LaTeBr (space group P4/nmm) was studied in LC-ωPBE, where its theoretical smallest direct gap equals 5.589 eV.
Within HSE06 hybrid DFT, Ba₂RhNbO₆ (space group #225) is found to have a theoretical smallest direct gap of 2.873 eV.